Simulation summary

cubic lanthanum chromite was studied in LDA (remark: not the ground state), where its theoretical band-gap energy equals 0.00 eV. In experiments on LaCrO3 (orthorhombic, Pnma), the optical gap is 3.4 eV (optical measurement).
Within r2SCAN, ordered Ge0.25Si0.75O2 [C2] (+2.4% biaxial strain in the (001) plane) is found to have a hole conductivity effective mass (directional harmonic mean) of 2.318 m_0.
Mo6WTa [Pm] (-1% biaxial strain in the (001) plane) was studied in PBEsol, where its V/N equals 15.5 Å³/atom.
Al7SrCaGe [P4mm] was studied in PET-OMat-S (machine-learned potential), where its ΔH_f equals -0.24 eV per atom.
Sn2Cu3Ag2Pd [Pm] (-2.4% uniaxial strain along [100]) was studied in LDA (remark: doubtful), where its total energy per atom referenced to zero strain equals 2.508 meV per atom.
Within MACE-MPA-0 (machine-learned potential), In3P2As [Imm2] is found to have a V/N of 27.6 Å³/atom.
Mo2NbVO10 [P4mm] (+2.4% shear strain between [001] and [100]) was studied in PBEsol, where its theoretical band-gap energy equals 0.00 eV.
Within MACE-MPA-0 (machine-learned potential), CaCNSb [R3m] (at 1 GPa) (remark: without LO-TO splitting) is found to have a maximum zone-center phonon frequency (no LO-TO splitting) of 1775 1/cm.